DFT results

* SbAs4P3 (space group R3m): DFT-PBE (remark: doubtful: it includes the strain energy of another functional's geometry) energy of mixing from AsP and SbAs in the R3m structure 54.18 meV/atom